Simulation summary

CF₂ adsorbed at aminated monoclinic HfO₂(001) (bridging NH₂: 3.8 nm⁻², bridging OH: 3.8 nm⁻²), adsorbed without dissociation, 0.95/nm² by HSE06-D3//r2SCAN+rVV10 (remark: not checked against measurements; the surface is metastable, as it has a lower form; at best metastable, as a reacted form is lower in r2SCAN+rVV10; a bond of the surface opens) -> Ead (negative values indicate attraction to the surface) -1.47 eV
Al(CH₃)₂Cl(ads) → Al(CH₃)Cl(ads) + CH₃(ads) on mixed-terminated (Al/Sc) Al₃Sc(111) by r2SCAN+rVV10//rev-vdW-DF2 (remark: the same calculation in rev-vdW-DF2 missed its lab check) -> activation energy (Ea) relative to the adsorbed reactant state 0.39 eV, ETS − E(gas-phase reactant) -1.11 eV
gas-phase dissociation Si(OH)(OtBu)2 → Si(OtBu)2 + OH by B2GP-PLYP-D3(BJ)//ωB97X-D3(BJ) (remark: not checked against measurements) -> BDE at 0 K 3.45 eV
the reaction MoH2(Cp)* → MoH2* + (Cp)* on Si-terminated tetragonal MoSi2(112) by r2SCAN+rVV10//rev-vdW-DF2 (remark: the same calculation in rev-vdW-DF2 missed its lab check; a much lower path may exist; the saddle is mainly another motion than the bond's breaking) -> activation energy (Ea) relative to the adsorbed reactant state 1.76 eV
the gas-phase dissociative electron attachment e⁻ + Nb(SiH3)F4 → NbF4 + SiH3⁻ by r2SCAN-D4//ωB97X-D3(BJ) (remark: not checked against measurements) -> thermochemical onset at 0 K 0.52 eV
Pt adatom on freestanding perfect graphene, biaxially stretched by 4% by HSE06+rVV10 on r2SCAN+rVV10 geometries (remark: the same calculation in r2SCAN+rVV10 missed its lab check) -> Eb at the lowest-energy site, relative to the free atom (positive = bound) 1.93 eV, transition-state energy relative to the isolated atom, for passage through the sheet 4.64 eV
p(2×1)-O/Mo(110) (0.5 ML, threefold hollow), surface Mo atom (bonded to O and 10 Mo, and to N of the adsorbate; 0.9 Å below the adsorbate-free surface's top heavy atom; one of 2 alike) beside reacted Hf(NMe2)4 (split into C6H18HfN3 (on Mo and O) and C2H6N (on Mo)), adsorbed at an areal density of 0.89/nm² by r2SCAN ΔSCF on r2SCAN+rVV10 geometries (remark: its lab check passed, but had no case like this; other products may be lower) -> Fermi-referenced Mo 3d5/2 XPS binding energy calibrated to a single measured peak 228.01 eV, Mo 3d5/2 chemical shift referenced to the substrate's own Mo 3d5/2 line 0.12 eV, Mo 3d5/2 initial-state shift vs. the substrate line 0.29 eV, final-state contribution to the Mo 3d5/2 core-level shift relative to the substrate peak -0.17 eV
reaction Al(CH3CH(CH2)CH3)3* + TiCpCl3* → Al(CH3CH(CH2)CH3)3Cl* + TiCpCl2* on Al-terminated γ-TiAl(110) by RPBE//rev-vdW-DF2 (remark: may include the slab's own magnetism; the program warned about an electronic state; a lower minimum lies just before the saddle; only an estimate, as no saddle converged) -> transition-state energy relative to the separately adsorbed reactants 1.46 eV
OH-terminated amorphous SiO₂ (4.1 OH nm⁻²), reaction O-H* + Ru(dmpd)2 → O-Ru(dmpd)* + Hdmpd (Ru(dmpd)2 = bis(2,4-dimethylpentadienyl)ruthenium) at a full inhibitor layer of acetic acid (bound by AcOH + OH* → C2H3O2* + H2O; 3.4 per nm²), supercell area 1.45 nm², p_gas = 10 Pa by transition-state theory on HSE06-D3(BJ)//r2SCAN+rVV10 (remark: not checked against measurements; from a constrained structure, not a true saddle; one patch of a glass that a learned potential made; the slab has a lower form; with estimated vibrations) -> log10(net TOF / s⁻¹) at 150 °C, without competing reactions -14.5, log10(net TOF / s⁻¹) at 250 °C, without competing reactions -12.0, log10(net TOF / s⁻¹) at 350 °C, without competing reactions -10.3
clean Cu(111) surface, reaction nPrCOOH → C4H7O2* + H* (by O-H scission; nPrCOOH = butanoic acid), lateral cell area: 0.88 nm² by r2SCAN+rVV10 (remark: this method missed its lab check on barriers) -> activation energy Ea referenced to the adsorbed state 0.67 eV, TS energy relative to separated reactants -0.15 eV
IGZO (InGaZnO₄) (P2/m), fluorine-aluminum pair (Fᵢ–Al_Ga), Ga and Zn ordered in rows, charge +2, spin 3/2, about C1 symmetry, nucleus: In with 6 O at 2.13 to 2.27 Å, 3.31 Å from the atom with the most spin by PBEsol on HSE06 geometries -> local spin population from Voronoi analysis 0.000 electrons
amorphous ZrSiO4, reaction Zr-O + H2O → Zr-OH + H-O of one molecule with one Zr-O bond, at one 2.23 Å bond picked as typical, with the attacked Zr bonded to 7 O, and the leaving O to 4 Zr at angles of 97°, 109° and 140° to the bond by PBE0-D3(BJ) on r2SCAN+rVV10 geometries (remark: not checked against measurements; a learned potential made the glass; other bonds change too; the search is unsure in glasses with a metal) -> energy of the pre-reaction complex relative to the gas-phase molecule and the bare glass -0.72 eV